Simulation summary

According to SevenNet-0 (machine-learned potential), orthorhombic tungsten molybdenum silicide (W2MoSi6) in Immm has a VRH shear modulus G of 61.08 GPa, an E_Hill of 167.4 GPa, a polycrystalline Poisson's ratio ν (Hill average) of 0.371, a polycrystalline longitudinal elastic wave velocity vl of 5.904 km s⁻¹, a transverse sound velocity vt of the polycrystalline aggregate of 2.677 km s⁻¹ and an elastic-constant Debye temperature TD of 375.7 K.